Simulation summary

the NbAs (110) surface [No. 109] (t_film = 3.6 Å) was studied in LDA, where its work function φ equals 4.54 eV.